Computed values

- LiAsF6 (space group R-3): r2SCAN+rVV10 formation energy -2.6 eV atom⁻¹